[DD-RSH-CAM] FeSi-type ruthenium monosilicide, chlorine substituting for silicon (Cl_Si): dNN(Cl–Ru) at q = +1 = 2.26 Å, magnitude of the Cl displacement from its lattice site for defect charge +1 = 0.21 Å, dNN(Cl–Ru) at q = 0 = 2.25 Å, magnitude of the Cl displacement from its lattice site for defect charge 0 = 0.24 Å